Calculated properties

| compound | method | remark | N–H distance in the transition state, breaking bond [Å] | length of the forming H-I bond in the transition state [Å] | TS imaginary mode frequency with a frozen slab (absolute value) [cm⁻¹] | q_Bader(ads) at the TS [e] | change in forward activation energy on including zero-point energy [eV] |
|---|---|---|---|---|---|---|---|
| NH₃_ads + I_ads → NH₂_ads + HI_ads on the ScSi(010) surface (axes c < a < b) terminated by both Sc and Si | rev-vdW-DF2 | a lower path, on which other bonds change too, may exist | 3.31 | 1.68 | 62 | -0.79 | -0.23 |